At the r²SCAN level, CeCoGa in C2/m, monoclinic shows a bulk elastic modulus of 91 GPa.

At the r²SCAN level, UCo₅ in R3̄m, rhombohedral (spin-unpolarized) shows a bulk elastic modulus of 229 GPa.

According to r²SCAN, MgBeTe₂ in I4̄2d, tetragonal has a bulk elastic modulus of 47 GPa.

At the r2SCAN+U level, GdCrO₄ in I4₁/amd, tetragonal shows a bulk elastic modulus of 133 GPa.

According to r²SCAN, CaAl₂O₄ in P4₁22, tetragonal has a bulk elastic modulus of 189 GPa.

At the r2SCAN+rVV10 level, ScCuIn₂ in Cmcm, orthorhombic shows a bulk elastic modulus of 89 GPa.

At the r2SCAN+rVV10 level, La₃Re₂O₉ in P1̄, triclinic shows a bulk elastic modulus of 150 GPa.

At the r²SCAN level, Ni₅Pd in Cmmm, orthorhombic shows a bulk elastic modulus of 208 GPa.

According to r²SCAN, ordered Sc₄.₅Al₁.₅N in P4/mmm, tetragonal has a bulk elastic modulus of 94 GPa.

At the r2SCAN+D4 level, SiSeS in P2₁/c, monoclinic shows a bulk elastic modulus of 17 GPa.

According to PBEsol, Ti2CoNi in P4/mmm has a bulk elastic modulus of 180 GPa.

According to PBEsol, AlGeO₃ in P3̄1m, trigonal has a bulk elastic modulus of 136 GPa.